Simulation summary

- Ti(OiPr)4 adsorbed on amorphous Al2O3 with 7.2 OH per nm², coverage 0.45 per nm², intact: r²SCAN+rVV10 (remark: one small patch, and a learned potential made the glass; the surface is metastable, as it has a lower form; a bond of the surface opens) shortest bond from adsorbate Ti to surface O 2.28 Å, shortest bond from adsorbate O to surface Al 1.84 Å, largest change in Ti-O bond length on adsorption 0.178 Å, largest change in C-O bond length on adsorption 0.041 Å, largest change in C-H bond length on adsorption -0.010 Å
- reaction Mo((CH3)3CN)2(N(CH3)2)* → Mo((CH3)3CN)2* + N(CH3)2* on Mo(321): harmonic transition-state theory on r²SCAN+rVV10//rev-vdW-DF2 (remark: the same calculation in rev-vdW-DF2 missed its lab check on barriers) log10 of the forward rate constant in s⁻¹ (200 °C) 7.7, log10 of the forward rate constant in s⁻¹ (300 °C) 8.7, log10 of the forward rate constant in s⁻¹ (400 °C) 9.5, log10 of the backward rate constant in s⁻¹ (300 °C, per site at unit coverages) -3.6